At the optB86b-vdW level, CaMg₃Bi₂N₆ (No. 1) shows an average electron effective mass of 0.17 m₀. According to DFT-LDA, ordered IrGa₀.₇₅Al₀.₂₅ (No. 123) has a DOS within ~0.2 eV of E_F of 0.353 states/eV per atom.